Q: What does GLLB-SC give for GaAl2InO6 (R3) (+1.5% shear strain between [1-100] and [0001]) (remark: doubtful)?
A: The hole effective mass (harmonic mean over directions) is 2.006 mₑ.